DFT results

| Crystal | Space group | Functional | Result |
|---|---|---|---|
| orthorhombic NaSrZn2GaSi | Fmmm | r²SCAN+rVV10 | density 4.02 g/cm³; energy above competing phases 152 meV/atom; cohesive energy 2.57 eV/atom; states at Fermi level 0.45 per eV per atom |
| orthorhombic La5Bi4Se (105) surface | Immm | DFT (r2SCAN) | work function 3.31 eV |